Crystal  System  Functional  Remark  Result
a-SiO<sub>2</sub> (4.1 Si-CH<sub>3</sub>/nm²)  reaction HfCl4 → HfCl3* + Cl* (opening one of the surface's Si-O bonds), surface cell area 1.45 nm²  rev-vdW-DF2//r2SCAN+rVV10  r2SCAN+rVV10 missed its lab check on barriers; an unconfirmed saddle; may include the release of crowding strain; one patch of a glass that a learned potential made; the slab may have a lower form  activation barrier (from the adsorbed state) 1.77 eV; transition-state energy (relative to the separated reactants) 1.01 eV
half-OH, half-H terminated Si(100)-(2×1) surface (one of each per dimer, every OH on the same side of the row)  etch step (*Si)2(*SiH)Si(OH) + H2O(g) + H2O(g) → (*Si)(*SiH)Si(OH)2 + *SiH + H2O(g) (H2O breaking the Si-Si back bond, with a second H2O as the proton's relay), 1.18 nm² supercell  RPBE//r2SCAN+rVV10  r2SCAN+rVV10 missed its lab check on barriers; a higher saddle may lie on the way  activation barrier (from the adsorbed state) 2.02 eV; transition-state energy (relative to the separated reactants) 1.48 eV; reverse barrier (from the adsorbed products) 1.30 eV